DFT results

1. SnFeLa2O6 (space group No. 148), neutral Fe on the La site, supercell size: 40 atoms: SOGGA11 (remark: not the ground state) total spin moment per cell 21 μ_B, largest on-site spin moment 3.711 μ_B